compound  space group  system  theory  result
Cr5Si  Cmmm, No. 65  -  r²SCAN  density 6.49 g/cm³; energy above the convex hull of competing phases 46 meV per atom; DOS at EF 0.77 per eV per atom
Cd3Mg2S4Se  I-4m2, No. 119  -  r²SCAN  lattice thermal conductivity along the a axis at room temperature from the Boltzmann transport equation with r2SCAN 8.60 W/mK; b-axis lattice thermal conductivity at room temperature from the Boltzmann transport equation with r2SCAN 8.60 W/mK; r2SCAN BTE lattice thermal conductivity along c at room temperature 5.21 W/mK; Λ50 at room temperature (phonon BTE, r2SCAN) 69.4 nm; κL (avg., isotopically pure, 300 K, r2SCAN-BTE) 7.72 W/mK; τ_4ph⁻¹/τ_tot⁻¹ for heat-carrying modes (r2SCAN-BTE, T = 300 K) 17.6 %
FeGe2O6Zn  C2/c, No. 15  -  r2SCAN+U  formation enthalpy -1.79 eV/atom
weberite-type O7TaY3  C222_1, No. 20  -  r²SCAN  magnetization M 0.00 μB per atom
MoCr3  Cmcm  -  r²SCAN  formation enthalpy 0.10 eV/atom
SbSiTe3  R-3, No. 148  -  r2SCAN+rVV10  magnetization M 0.00 μB per atom
Ba5B3O9Cl  C2221  temperature: 300  Boltzmann equation in PET-MAD, on a structure that the potential relaxed and DFT didn't  average lattice thermal conductivity at room temperature from the Boltzmann transport equation with a machine-learned potential 1.04 W/mK; MLIP-BTE lattice thermal conductivity κL in the best-conducting direction at room temperature 1.13 W/mK; smallest eigenvalue of κ_lat (ML potential, phonon BTE, T = 300 K) 0.97 W/mK; ratio of largest to smallest principal lattice thermal conductivity at room temperature from the phonon Boltzmann equation with a machine-learnt potential 1.17; average isotopically pure lattice thermal conductivity at room temperature (BTE, machine-learning potential) 1.04 W/mK; MLIP-BTE average phonon linewidth normalized by frequency at room temperature 3.95 %
AgCdAlTe3  C2221  -  HSE  calculated smallest direct band-gap energy Eg,dir 1.81 eV; calculated band gap including spin-orbit coupling 1.57 eV; density 5.41 g/cm³; energy above the convex hull of competing phases 6 meV per atom